Computed values

Q: What does PBE0-D3(BJ) give for the gas-phase reaction TeMe(iPr) → TeMe + iPr?
A: The length of the Te-C bond to the dissociating ligand before dissociation is 2.165 Å, the total Wiberg-Mayer bond index to the leaving ligand is 0.94, the compliance-based force constant of the bond that breaks is 193 N/m, the q_Bader(leaving ligand) in the reactant is -0.17 e and the De (frozen fragment geometries) is 261 kJ/mol.

Task: estimate the PBEsol ΔSCF on r²SCAN+rVV10 geometries result for an O atom (in ClMoO2; bonded to Mo, and to Hf of the surface; O-Mo 1.76 Å, O-surface Hf 2.29 Å) of the adsorbed product of the step MoO2Cl2 → MoO2Cl* + Cl* on bare (-111) surface of monoclinic HfO2 (coverage 0.76 × 10¹⁴ cm⁻²) (remark: not checked against measurements; the product may have lower forms).
Answer: O 1s core-level shift (CLS) from the line of O bound to Mo in gas-phase MoO2Cl2 -1.87 eV

Task: estimate the CCSD(T)//ωB97X-D3(BJ) result for the Br⁻ + Rh(CO)3⁺ ion-pair channel of gas-phase RhBr(CO)3 under electron impact (remark: not checked against measurements).
Answer: thermochemical threshold at 0 K 7.41 eV

Task: estimate the r²SCAN+rVV10 result for the reaction Mo(PhEt)2 → C16H19Mo* + H* (by C-H scission; Mo(PhEt)2 = bis(ethylbenzene)molybdenum) at a full inhibitor layer of bis(dimethylamino)dimethylsilane (bound by SiMe2(NMe2)2 → SiC6H17N2* + ½ H2; 2.0 per nm²) on bare Mo(110) (1.54 nm² cell) (remark: the inhibitors move aside, over an unknown barrier).
Answer: length of the reacting C–H bond in the transition-state structure 1.57 Å, length of the reacting H–Mo bond in the transition-state structure 1.83 Å and length of the reacting C–Mo bond in the transition-state structure 3.53 Å

Task: estimate the r²SCAN-D4//ωB97X-D3(BJ) result for the gas-phase reaction e + Cu(O2CH)2 → Cu(O2CH) + O2CH⁺ + 2e with rearrangement of the cation (remark: not checked against measurements).
Answer: thermochemical threshold at 0 K 11.59 eV

Task: estimate the PBE0-D3(BJ) result for gaseous AlI3 (p = 10 Pa, p(N2) = 100 Pa) (remark: not checked against measurements).
Answer: log10 of the monomeric fraction of all formula units in equilibrium at 100 °C -1.6, log10 of the monomeric fraction of all formula units in equilibrium at 200 °C -0.1, log10 of the monomeric fraction of all formula units in equilibrium at 300 °C 0.0 and log10 of the monomeric fraction of all formula units in equilibrium at 400 °C 0.0

Task: estimate the r²SCAN+rVV10 result for a shorted thin-film capacitor of wurtzite-structured Al0.67Sc0.33N(0001) with Ti-terminated TiN(111) as top and bottom electrodes (8 cation planes thick, ordered alloy with zigzag chains of the rarer cation, rock-salt TiN strained to fit the film, abrupt single-domain model, with 2/3 N added for each outermost cation at its top interface, polarized away from the top interface, at the interface that the polarization points away from) (remark: not checked against measurements; the electrode is strained by up to 5.6%; an electrode reconstructed).
Answer: d(outermost film cations–first electrode plane) 3.99 Å, intralayer buckling of the electrode's 1st layer 2.69 Å, electrode Bader charge (half nearest the interface) 15.09 e/nm², mean Bader charge on the outermost nitrogen atoms of the film -1.89 e and maximum vertical offset Δz of the film's N from its outermost cations (positive toward the electrode) 3.38 Å

Q: What does scalar-relativistic r²SCAN give for an isolated pair of neutral Li and Sc atoms (lowest electronic state found)?
A: The energy of the next electron configuration found above the lowest at 0.6 Å separation is 0.72 eV, the energy of the next electron configuration found above the lowest at 1.2 Å separation is 0.93 eV, the energy of the next electron configuration found above the lowest at 1.3 Å separation is 0.80 eV, the energy of the next electron configuration found above the lowest at 1.4 Å separation is 0.71 eV, the energy of the next electron configuration found above the lowest at 1.5 Å separation is 0.65 eV and the energy of the next electron configuration found above the lowest at 1.6 Å separation is 0.63 eV.

Task: estimate the r²SCAN+rVV10 result for a Si atom (in SiH3; bonded to 3 H, and to Co and Si of the surface) of reacted Si2H6 (split into SiH3 (on Co) and SiH3 (on Co and Si)) on CoSi2(111) (bare, Si-Co-Si termination) (coverage 0.91 × 10¹⁴ cm⁻²) (remark: other products may be lower).
Answer: shortest Si-H bond distance 1.49 Å, max. Si-H bond distance 1.71 Å, distance from adsorbate Si to the bonded surface Co atom 2.22 Å, Si–Si bond length to the surface 2.47 Å and vertical distance above the highest heavy atom of the adsorbate-free surface 1.7 Å

Task: estimate the r²SCAN+rVV10 result for SiH3(NMe2) adsorbed on bare bixbyite In2O3(111) (molecularly adsorbed at 0.56 per nm²) (remark: not checked against measurements; partly dissociated, with a bond stretched by over 18%; at best metastable, as a reacted form is lower in r2SCAN+rVV10).
Answer: energy of adsorption, negative when adsorption is favorable -1.58 eV

Q: What does harmonic transition-state theory on rev-vdW-DF2 give for CHCHCHCC* → CHCHCH* + C2* on Si-terminated PtSi(011) (lattice parameters b < a < c) (remark: this method missed its lab check on barriers; the surface itself rearranges)?
A: The log10 of the forward rate constant in s⁻¹ at 200 °C is -7.7, the log10 of the forward rate constant in s⁻¹ at 300 °C is -3.9 and the log10 of the forward rate constant in s⁻¹ at 400 °C is -1.3.

Q: What does ωB97M-V//r²SCAN+rVV10 give for CF2 on α-cristobalite SiO2(101) with 2.4 trimethylsiloxy and 2.4 OH groups per nm² (coverage 0.61 per nm², reacted: CHF2 (with H from the surface, on C)) (remark: not checked against measurements; one of several forms of this termination; other products may be lower)?
A: The ΔE_ads, reactive, from the gas phase (exothermic < 0) is -2.67 eV.

Task: estimate the transition-state theory on ωB97M(2)//PBE0-D3(BJ) result for the gas-phase reaction PdCp(allyl) + H2 → Pd(allyl)H + CpH (remark: not checked against measurements; the saddle lies below the separated products; oxidative addition wasn't searched).
Answer: log10 of the rate per molecule in s⁻¹ at a co-reactant partial pressure of 100 Pa and 200 °C -8.9, log10 of the rate per molecule in s⁻¹ at a co-reactant partial pressure of 100 Pa and 300 °C -6.6 and log10 of the rate per molecule in s⁻¹ at a co-reactant partial pressure of 100 Pa and 400 °C -5.1

Task: estimate the r²SCAN+rVV10 result for cation-codoped polar orthorhombic HfO2 containing Gd (3.12% of cation sites) and Nb (3.12% of cation sites) (zero stress, single Hf30GdNbO64 SQS, homogeneous polarization switching via Pbcm, O ions crossing the cation planes).
Answer: average relative displacement of anions and cations on polarization reversal 0.689 Å and path-averaged Z* per anion -2.04 e

Q: What does r2SCAN meta-GGA give for an O atom (bonded to 2 Ga and 2 Zn; 3.00 Å from the defect) at an O vacancy (charge 0; the missing O was bonded to 1 In, 2 Ga and 1 Zn; nearest metals Ga at 1.6 Å, Ga at 1.7 Å, Zn at 1.8 Å, In at 2.8 Å and Ga at 3.2 Å) in amorphous In-Ga-Zn oxide (In:Ga:Zn = 1:3:6) (remark: such values missed their lab check; a learned potential made the glass)?
A: The oxygen-17 quadrupolar coupling C_Q is 2.74 MHz and the electric field gradient asymmetry parameter is 0.83.

Task: estimate the PBE0-D3(BJ)//ωB97X-D3(BJ) result for the CH3 + I channel of gas-phase CH3I dissociation (remark: not checked against measurements).
Answer: bond dissociation energy at 0 K 2.37 eV

Task: estimate the ωB97M-V//r²SCAN+rVV10 result for the reaction O-H* + Ti(OiPr)4 → O-Ti(OiPr)3* + iPrOH (first ligand exchange) on Ge(100)-(2×1) with OH-Ge-Ge-H dimers, all oriented the same way along the row (in-plane supercell area 1.28 nm²) (remark: r2SCAN+rVV10 missed its lab check on barriers).
Answer: overall activation energy, largest rise from any state to a later one, with desorption included 0.55 eV

Task: estimate the DD-r²SCAN + one-dimensional multiphonon theory with HSE06 coupling result for the point defect S(O) in InGaZnO4 (#10) (cation-ordered model, O sublattice site surrounded by 1 Ga + 3 In at 2.15 Å on average, spin moment 1 μB at charge +1 and 0 μB at charge 0, higher-energy local minimum at charge +1) (remark: one charge is never the lowest (negative U); the carrier changes its orbital on the way; from an extrapolated curve; near or past the s-wave limit, so it only shows fast capture; such values missed their lab check badly, and real capture can be far faster).
Answer: direct non-radiative multiphonon capture cross-section for holes at 300 K, defect initially in charge state 0 1.6e-14 cm²

Task: estimate the r²SCAN+rVV10 result for the reaction N-H* + Ru(tmm)(CO)3 → N-Ru(CO)3(tmm·H)* (Ru(tmm)(CO)3 = tricarbonyl(trimethylenemethane)ruthenium) at a full inhibitor layer of 1,2,4-triazole (bound by triazole + NH2* → C2H2N3* + NH3; 3.4 per nm²), less one molecule per cell, on non-crystalline Si3N4 with 4.3 surface NH2 and 4.3 surface NH per square nanometer (in-plane cell area 1.16 nm²) (remark: not checked against measurements; its edge-sharing tetrahedra may be unusually reactive; one patch of a glass that a learned potential made; the slab has a lower form).
Answer: energy of the transition state with respect to the separated reactants 1.04 eV, activation energy from the adsorbed state 1.85 eV, transition-state destabilization by the inhibitor (positive if raised), inhibited minus uninhibited surface at their respective best sites 0.67 eV and E(adsorbed products) − E(separated reactants) 0.31 eV

Task: estimate the LC-ωPBE-D3(BJ)/SMD//B3LYP-D4 result for the aqueous-phase reaction in which H2O2 oxidizes the Ge-H bond of a Ge(SiH3)F2-H cluster used to model SiGe (reactants plus 3 explicit H2O, etchant conc. 1 M, multistep oxidative route) (remark: this method missed its lab check; in ωB97M-V/SMD it lies below a neighboring minimum, so is no barrier from that side).
Answer: ΔG‡(TS1) vs. separated reactants (Ge–O formation + H transfer, 25 °C) 41.9 kJ/mol

Q: What does r²SCAN+rVV10 give for the band of the rock of CH3 bonded to N (the highest in wavenumber of 3 such; one mode per cell) at the reacting site before the step NMe2* + H* → HNMe2 (earlier: HNMe2 dissociates at a bond to H) on pristine Ru(0001) slab (1.0 nm² per periodic cell) (remark: such values missed their lab check in r2SCAN+rVV10)?
A: The harmonic frequency is 1208 cm^-1 and the harmonic vibrational frequency upon H-to-D isotopic substitution is 1057 cm^-1.

Task: estimate the r²SCAN+rVV10 result for a substrate-free Hf0.5Zr0.5O2 film with a thickness of 6 cation layers, cut parallel to the (100) plane of the polar Pca21 crystal (polar c axis, alternating Hf and Zr planes, under +1.5% biaxial strain, clean surfaces) (remark: not checked against measurements; it may have no barrier to the lower form; only metastable).
Answer: surface energy σ (mean of both faces, relative to the equally strained crystal) 1.85 J m⁻², total energy minus that of the strain-free bulk P21/c structure 565.6 meV per cation, relative energy (vs. this slab's lowest-energy structure found) 42 meV per cation and vacuum level step across the film (positive-polarization side minus negative-polarization side) -0.17 eV

Q: What does rev-vdW-DF2//r²SCAN+rVV10 give for tricarbonyl(2,3-dimethylbutadiene)ruthenium adsorbed on hydroxylated monoclinic ZrO2(-111), with 4.5 bridging OH per nm² (1.33 nm² cell) (remark: not checked against measurements)?
A: The molecular adsorption energy (negative if bound) is -0.74 eV.

Task: estimate the LAK on r²SCAN geometries result for an O atom (bonded to 1 Ga and 3 Zn at 1.83 to 2.40 Å) in amorphous Ga-Zn oxide (Ga:Zn = 1:1) (defect-free, quenched sample 1) (remark: such values missed their lab check; a learned potential made the glass).
Answer: oxygen-17 quadrupolar coupling C_Q 3.60 MHz

Task: estimate the r²SCAN-D4//ωB97X-D3(BJ) result for Cl⁺ fragment ion production via e⁻ + CHCl3 → CHCl2 + Cl⁺ + 2e⁻ in the gas phase.
Answer: thermochemical threshold at 0 K 16.00 eV

Q: What does LC-ωPBE-D3(BJ)/SMD//B3LYP-D4 give for the aqueous cleavage of the Si-O bond of Si(CH3)(OH)2-OSiH3 (a cluster model of a low-k organosilicate) by two HF (3 further explicit waters, etchant at 1 mol/L, its parts already together, associative path) (remark: this method missed its lab check; in ωB97M-V/SMD it lies below a neighboring minimum, so is no barrier from that side)?
A: The Gibbs free energy of TS3 (Si-O bond cleavage) relative to the separated reactants at 25 °C is 52.0 kJ/mol.

Q: What does ωB97M-V/SMD//B3LYP-D4 with 12 explicit outer waters give for the aqueous ligand substitution [ScF3(H2O)3] + F⁻ → [ScF4(H2O)2]⁻ + H2O (remark: this method missed its lab check; the method's mean absolute error on like measurements is 1.8 log units)?
A: The log stability constant (log₁₀ K) at 25 °C is 4.8 and the standard free energy of reaction (ΔG°_r, 25 °C) is -27.3 kJ/mol.

Task: estimate the DFT (PBEsol) result for SrZn5 (#62) (r2SCAN-optimized geometry with lattice parameters b < c < a).
Answer: G/A (ballistic) across (001) 0.383 ×10¹⁵ S/m², G/A (ballistic) across (100) 0.386 ×10¹⁵ S/m², G/A (ballistic) across (010) 0.402 ×10¹⁵ S/m², G/A (ballistic) across (110) 0.393 ×10¹⁵ S/m², G/A (ballistic) across (101) 0.394 ×10¹⁵ S/m² and G/A (ballistic) across (011) 0.399 ×10¹⁵ S/m²

Q: What does DFT-LDA give for wurtzite-type AlN with scandium substituted on 25% of the cation sites ((0001) epitaxial film, -1% biaxial strain, alloy modeled by one Al36Sc12N48 SQS) (remark: the same calculation in r2SCAN+rVV10 missed its lab check)?
A: The basal-plane high-frequency permittivity ε∞,11, 3 ∥ c is 5.13 and the high-frequency dielectric constant parallel to the c axis is 5.38.

Q: What does CCSD(T)//ωB97X-D3(BJ) give for the gas-phase dissociation SbO2Br → SbOBr + O (remark: not checked against measurements)?
A: The bond dissociation energy at 0 K is 2.34 eV.

Task: estimate the HSE06 hybrid DFT result for an O vacancy with added F near the interface of amorphous HfO2 on amorphous In2O3 (1.3 Å into the amorphous In2O3 from interface 1) (remark: one site in one model; a nearby site is lower; a lower state of another sort isn't counted; a lower structure may be missing; not checked against measurements).
Answer: E_reaction (passivation, F2 reservoir) at EF = E_midgap of amorphous In2O3, negative for exothermic -2.52 eV and energy change on passivation from HF, evolving 1/2 H2, with the Fermi level at midgap of amorphous In2O3 (exothermic < 0) 0.38 eV

Task: estimate the rev-vdW-DF2 result for SiH2OH adsorbed on W(110).
Answer: minimum adsorbate–surface Si–W distance 2.50 Å, minimum adsorbate–surface H–W distance 1.82 Å, O–H bond length in the adsorbate 0.97 Å, O–Si bond length in the adsorbate 1.65 Å and maximum Si-H bond length within the adsorbate 1.81 Å